Calculated properties

When tetragonal carbon dioxide (CO2) (space group P42/mnm, No. 136) (at 2 GPa) is calculated with B3LYP, the calculated smallest valence-to-conduction band gap at the same k-point is 9.480 eV.